DFT results

## RuMgGe in Pnma
r²SCAN+rVV10 results
bulk modulus: 136 GPa

## Sr4Ge3O10 in I4/mmm
DFT (r2SCAN) results
bulk modulus: 162 GPa

## Sn3In3Gd2 in Pmmm
r²SCAN+rVV10 results
bulk modulus: 64 GPa

## NbBO4 in I41/amd
r²SCAN+rVV10 results
bulk modulus: 286 GPa

## ScZr2NbC4 in Cmmm
DFT (r2SCAN) results
bulk modulus: 232 GPa

## AlHf4P in I422
DFT (r2SCAN) results
bulk modulus: 139 GPa

## TaLaSi in P4/nmm
DFT (r2SCAN) results
bulk modulus: 74 GPa

## SmNa3Br6 in R3
r²SCAN+rVV10 results
bulk modulus: 21 GPa

## GaPrBa2S5 in Fmmm
DFT (r2SCAN) results
bulk modulus: 55 GPa

## cubic Li3Sb
DFT (r2SCAN) results
bulk modulus: 34 GPa

## Pt4Tb3Si4 in Immm
DFT (r2SCAN) results
bulk modulus: 155 GPa

## ZnAu2Ag2 in C2/c
DFT (r2SCAN) results
bulk modulus: 122 GPa

## GaPt3Ca2 in R-3m
DFT (r2SCAN) results
bulk modulus: 127 GPa

## Nb3MnS6 in P6322
DFT (r2SCAN) results
bulk modulus: 75 GPa

## Zr3In2N in P4132
DFT (r2SCAN) results
bulk modulus: 137 GPa

## Bi4Te3Se3 in Cm
r²SCAN+rVV10 results
bulk modulus: 30 GPa